Co2Mg5Sc4 in P2/m; r²SCAN; mean atomic volume 21 Å³ per atom
TiHfN in Cmmm; r²SCAN; unscreened plasma frequency 3.75 eV; root-mean-square Fermi velocity 4.23 ×10⁵ m/s; bulk resistivity × electron mean free path 15.1 ×10⁻¹⁶ Ω m²; lowest plasma frequency ω_p 2.86 eV; maximum plasma energy ħω_p 5.05 eV; resistivity × MFP along the best axis 8.27 ×10⁻¹⁶ Ω m²